Calculated properties

Within strained cells' levels (r2SCAN, without spin-orbit coupling), AlAuTi in F-43m (temperature: 300, bands: hse06, carriers: holes, doping: 19) is found to have a deformation potential E_def of the valence band of 1.4 eV. cinnabar mercuric telluride (temperature: 600, bands: hse06, carriers: holes, doping: 19) was studied in strained cells' levels (r2SCAN, without spin-orbit coupling), where its deformation potential E_def of the valence band equals 2.4 eV.